{"formula": "CuTa2O6", "sg": "Immm, #71", "xc": "TASK", "maximum site-projected spin moment [Bohr magnetons]": 0.652}
{"formula": "(110) CaV3O8 surface", "sg": "C2/m, #12", "case": "14.0 Å film", "xc": "vdW-DF2", "maximum site-projected spin moment [Bohr magnetons]": 0.835}
{"formula": "TiVO3", "sg": "R32, #155", "xc": "HISS", "remark": "not the ground state", "maximum site-projected spin moment [Bohr magnetons]": 1.942}
{"formula": "Y2CrMnO6", "sg": "P21/c", "xc": "PBEsol", "remark": "not the ground state", "maximum site-projected spin moment [Bohr magnetons]": 3.299}